First-principles data

| crystal | case | functional | remark | reaction barrier measured from the adsorbed reactant [eV] |
|---|---|---|---|---|
| bond-breaking step MoO$_{2}$Cl$_{2}$* → MoO$_{2}$Cl* + Cl* on hydrogen-precovered molybdenum (110), 5.3 H nm⁻² | 1.12 nm² surface supercell | optB88-vdW//rev-vdW-DF2 | the same calculation in rev-vdW-DF2 missed its lab check on clean surfaces' barriers; it may split as it lands | 0.46 |
| reaction cyclo[C(CH2CH3)CH2CHCHCHCH]* → PhEt* + H* on Ru(0001) | PhEt: ethylbenzene | r²SCAN+rVV10//rev-vdW-DF2 | the same calculation in rev-vdW-DF2 missed its lab check | 0.51 |